{"formula": "CsHgSbSe3", "sg": "Cc, no. 9", "xc": "r²SCAN+rVV10", "magnetic moment per atom [μB per atom]": 0.00}
{"formula": "BaMg3Te", "sg": "P-6m2, no. 187", "xc": "DFT-PBEsol", "magnetic moment per atom [μB per atom]": 0.00}
{"formula": "ClNa5O2", "sg": "Cmmm, no. 65", "xc": "r²SCAN+rVV10", "magnetic moment per atom [μB per atom]": 0.00}
{"formula": "Li2SrCu2As2", "sg": "R-3m", "xc": "DFT-PBEsol", "magnetic moment per atom [μB per atom]": 0.00}